Computed values

- SiH3N(CH3)2* → SiH2N(CH3)2* + H* on Si-terminated IrSi(011) (b < a < c) with 7.6 Cl nm⁻² preadsorbed, 1.57 nm² cell: rev-vdW-DF2 (remark: this method missed its lab check on clean surfaces' barriers; it may split as it lands; the layer rearranges into a higher form than its reference, and a lower one may exist) activation barrier from the adsorbed reactant 0.43 eV
- Si monovacancy near the interface between SiO2 and Si(111), 4.0 Å into the Si from interface 1, at a site bonded to 4 Si: TASK (remark: one site in one model; one charge is only metastable; a nearby site is lower; a lower state of another sort isn't counted; the same calculation in HSE06 missed its lab check) transition level above valence band of Si (+2/+1) -0.50 eV, transition level above valence band of Si (+1/0) -0.33 eV
- hydroxylated α-cristobalite SiO2(101) (single silanols, 4.9 OH/nm²), reaction O-WF5* + iPrOH → O-WF4(OiPr)* + HF (co-reactant's ligand exchange; following O-H* + WF6 → O-WF5* + HF; the grafted W is bonded to one O of the surface), 1.63 nm² cell: transition-state theory on HSE06-D3(BJ)//r²SCAN+rVV10 with a ωB97M-V cluster correction (remark: r2SCAN+rVV10 missed its lab check on barriers) log10 of the rate constant of crossing the barrier in s⁻¹ (from the adsorbed state, 300 °C) 3.1, log10 of the rate constant of crossing the barrier in s⁻¹ (from the adsorbed state, 400 °C) 4.4
- coherent, periodic (111) multilayer of perovskite-phase CaTiO3 and CaZrO3, 1 and 1 cation planes in turn, stress-free, space group P21/c, pseudocubic axes a ≤ b ≤ c: r²SCAN+rVV10 (remark: not checked against measurements) lattice constant a 3.899 Å, lattice constant b 3.911 Å, lattice constant c 3.911 Å, volume per formula unit 59.61 Å³, mean bond angle at the anions that join octahedra 149.2 degrees, largest deviation of a cell angle from 90° 1.6 degrees